Calculated properties

PET-OMAD-S (machine-learned potential) gives changchengite (IrBiS) a shear modulus (Hill average) of 78.24 GPa, a Young's modulus (Hill average) of 197.6 GPa, an elastic constant C11 of 267.1 GPa, an elastic constant C12 of 74.85 GPa, an elastic constant C44 of 68.16 GPa and a Poisson's ratio (Hill average) of 0.263. MACE-MPA-0 (machine-learned potential) predicts that orthorhombic InGaNSb [Pmn21] has a shear modulus (Hill average) of 20.88 GPa, a Young's modulus (Hill average) of 55.75 GPa, a Poisson's ratio (Hill average) of 0.335, a longitudinal speed of sound in a polycrystal of 3.719 km/s, a transverse speed of sound in a polycrystal of 1.851 km/s and an elastic Debye temperature of 221.3 K. PET-MAD-S 1.6 (machine-learned potential) gives orthorhombic Ba2Na2SeSF2 [Imma] a shear modulus (Hill average) of 22.16 GPa, a Young's modulus (Hill average) of 56.19 GPa, a highest zone-centre vibration of the computed cell of 315.9 cm⁻¹, an energy of mixing from BaNaSeF and BaNaSF in the P4/nmm structure of 3.102 meV/atom, a Poisson's ratio (Hill average) of 0.268 and a longitudinal speed of sound in a polycrystal of 4.104 km/s. PET-OMat-S (machine-learned potential) predicts that cubic Pd12AlCd3 [Im-3m] has a shear modulus (Hill average) of 23.50 GPa, a Young's modulus (Hill average) of 66.72 GPa, a highest zone-centre vibration of the computed cell of 200.3 cm⁻¹, an energy of mixing from Pd3Cd and Pd3Al in the Pm-3m structure of 6.656 meV/atom and a Poisson's ratio (Hill average) of 0.419.